Computed values

| crystal | symmetry | system | theory | remark | result |
|---|---|---|---|---|---|
| Hg4ZnTe5 | I-4m2 | +2.25% biaxial strain in the (110) plane | PET-OMAD-S (machine-learned potential) | - | E(ε) − E(0) 3.924 meV/atom; avg. in-plane stress (+ = tension) 0.814 GPa |
| ordered Zn0.5Cd0.5O | #123 | +1.2% (100) biaxial strain | PBEsol | without LO-TO splitting | highest optical phonon frequency at Γ 446 1/cm |
| Ba2BiTaO6 | R-3 | - | PBEsol | doubtful: it includes the strain energy of another functional's geometry | formation energy from the elements -2.6 eV/atom |
| intermetallic AuAgSn3 | #5 | uniaxial strain ∥ [100]: +1.5% | r2SCAN | - | cell parameter a 11.95 Å; unit-cell parameter b 6.388 Å; lattice constant c 6.277 Å; density ρ 9.187 g/cm^3; mean NN distance 2.826 Å; shortest Au–neighbor distance in the first coordination shell 2.772 Å |
| K2NiO2 | I4/mmm | -3.6% biaxial strain in the (001) plane, other dimensions held | PW91 | without LO-TO splitting | highest optical phonon frequency at Γ 804 1/cm |
| ordered Ge1.5Si1.5N4 | #174 | ε_biax = +3% in the (0001) plane, all other strains zero | PBE+D3 | doubtful | hole effective mass mh* harmonically averaged over directions 2.736 m_0 |
| intermetallic Ag2AuSn | #6 | - | PBEsol | - | density ρ 12.07 g/cm^3; mean NN distance 2.913 Å; cell parameter a 5.187 Å; unit-cell parameter b 4.791 Å; lattice constant c 5.883 Å; β angle of the conventional unit cell 90.62 deg |
| fluorite CaF2 | - | +4.5% shear deformation between [001] and [110] | revPBE | - | me* 0.56 m_0 |